Simulation summary

r²SCAN with HSE06 band edges gives the ScPd/AlGaAs₂(001) metal-semiconductor junction (remark: this method failed its lab check) an electron barrier of 0.66 eV and a hole barrier of 1.07 eV.
DFT-r2SCAN predicts that H_i at the NiSi(100)/Si(111) interface (1.3 × 10¹⁴ atoms per square centimeter) (remark: the contact is strongly strained; an idealized interface; this method failed its lab check) has a segregation energy (from the interior of Si) of -1.26 eV, a segregation energy (from the interior of NiSi) of -0.54 eV and a partition energy (inside NiSi less inside Si) of -0.72 eV.
r²SCAN+rVV10 with HSE06 band edges predicts that the MoSSe monolayer (S side down)/cobalt disilicide (111) interface (remark: this method failed a lab check: a barrier's change between two contacts, against spectra) has an electron barrier of 0.758 eV and a hole barrier of 1.189 eV.
r²SCAN+rVV10 with HSE06 band edges predicts that Fm-3m Co(100) on Cmcm CaSO4(010) (remark: this method failed a lab check: a barrier's change between two metals on one substrate) has an electron barrier of 3.28 eV and a hole barrier of 4.94 eV.
DFT-r2SCAN gives P substituting for Ge or Si at the CoSi₂(001)/Si₀.₅Ge₀.₅(001) interface (0.81 × 10¹⁴ atoms per square centimeter) (remark: the contact is strongly strained; an idealized interface; this method failed its lab check) a segregation energy (from the interior of Si0.5Ge0.5) of -1.09 eV and a segregation energy (from the interior of CoSi2) of -0.63 eV.
DFT-r2SCAN predicts that the Ti₃Pt₅/germanium(100) metal-semiconductor junction has an interface energy of 0.83 J/m².
HSE06+SOC gives the In₀.₅Al₀.₅As₀.₃₇₅P₀.₆₂₅/gallium arsenide heterojunction, (001) orientation, at the in-plane lattice constant of AlAs₀.₅₆₂₅P₀.₄₃₇₅ an electron barrier from the first layer into the second of -0.035 eV, a hole barrier from the first layer into the second of -0.460 eV, a theoretical first layer's gap of 1.874 eV and a theoretical second layer's gap of 1.379 eV.
r²SCAN+rVV10 with HSE06 band edges gives BiOBr on Bi2Se3 (remark: this method failed a lab check: barrier for holes) a hole barrier from the lower sheet into the upper of 1.576 eV.
r²SCAN+rVV10 with HSE06 band edges gives lanthanum monotelluride (100) (Fm3̄m) on a scandium nitride (100) (Fm3̄m) substrate (remark: this method failed a lab check: a barrier's change between two metals on one substrate) an electron barrier of -0.17 eV and a hole barrier of 1.09 eV.
r²SCAN with HSE06 band edges gives the potassium/gallium arsenide (100) metal-semiconductor junction (remark: this method failed a lab check: a barrier's change between two contacts on one III–V crystal; this method failed a lab check: a barrier's change between two nitrides or other such compounds on Si or Ge) an electron barrier of 0.69 eV and a hole barrier of 0.53 eV.
DFT-r2SCAN predicts that a chromium gate electrode on amorphous silica (remark: a learned potential made the glass) has an effective work function of 4.051 eV and a work function of the parted electrode of 4.006 eV.
r²SCAN+rVV10 with HSE06 band edges predicts that magnesium(101̄1) (P6₃/mmc) on a lanthanum oxide (110) (Ia3̄) substrate (remark: this method failed a lab check: a barrier's change between two metals on one substrate) has an electron barrier of 1.21 eV and a hole barrier of 3.70 eV.
r²SCAN with HSE06 band edges gives MgRh on GaAs(001) (remark: this method failed its lab check) an electron barrier of 0.76 eV and a hole barrier of 0.46 eV.
r²SCAN+rVV10 gives iron monosilicide (110) (P2₁3) on rubidium trisulfide (100) (Cmc2₁) a work of separation of 1.37 J/m², a shortest distance across of 2.18 Å and an interface dipole of 0.94 eV.
r²SCAN with HSE06 band edges predicts that the tungsten/In₂AsP(001) metal-semiconductor junction (remark: this method failed a lab check: a barrier's change between two contacts on one III–V crystal; this method failed a lab check: a barrier's change between two nitrides or other such compounds on Si or Ge) has an electron barrier of -0.05 eV and a hole barrier of 0.80 eV.
r²SCAN+rVV10 predicts that CuZn(110) deposited on BaO-ended barium stannate (001) (cubic perovskite structure) has a spacing of 2.81 Å.
r²SCAN+rVV10 gives copper(001) deposited on vanadium carbide (001) (rock salt structure) a work of separation of 2.45 J/m², a work of adhesion (at most twice the metal's surface energy) of 2.45 J/m², a contact angle of 78 degrees and a spacing of 1.98 Å.
r²SCAN+rVV10 with HSE06 band edges predicts that a magnesium oxide (100) (Fm3̄m)/zinc sulfide (110) (F4̄3m) stack has a valence offset (film less substrate) of 0.13 eV and a conduction offset (film less substrate) of 3.42 eV.
r²SCAN+rVV10 gives the TcCl₃ bilayer a work of separation of 0.234 J/m², a shear stiffness of 11.7 GPa/nm and a gap between the layers' outermost nuclei of 2.739 Å.
r²SCAN+rVV10 predicts that lanthanum oxyfluoride (100) (P4/nmm) on zinc telluride (100) (F4̄3m) has a work of separation of 0.81 J/m², a shortest distance across of 1.92 Å and an interface dipole of -2.11 eV.
DFT-HSE06 predicts that beryllium occupying Ge or Si lattice sites at the interface of Si₀.₅Ge₀.₅ on (110)-oriented silicon (1.19 × 10¹⁴ atoms per square centimeter) (remark: the alloy is an ordered stand-in) has a segregation energy (from the interior of Si) of -0.64 eV, a segregation energy (from the interior of Si0.5Ge0.5) of 0.08 eV and a partition energy (inside Si0.5Ge0.5 less inside Si) of -0.72 eV.
r²SCAN+rVV10 gives lanthanum oxide (0001) (P3̄m1) on Sr₃GaN₃(0001) (P6₃/m) a work of separation of 1.00 J/m², a shortest distance across of 2.23 Å and an interface dipole of 0.93 eV.
DFT-HSE06 gives tellurium impurity on the Si site at the C49 TiSi₂(010)/Si(001) interface (1.69 × 10¹⁴ atoms per square centimeter) (remark: the contact is strongly strained; a lone dopant may differ; an idealized interface; the same calculation in r2SCAN failed its lab check) a segregation energy (from the interior of Si) of -2.67 eV.
r²SCAN+rVV10 with HSE06 band edges gives a lutetium oxide (100) (Ia3̄)/Ba₂HfS₄(001) (I4/mmm) stack a valence offset (film less substrate) of -1.21 eV and a conduction offset (film less substrate) of 2.89 eV.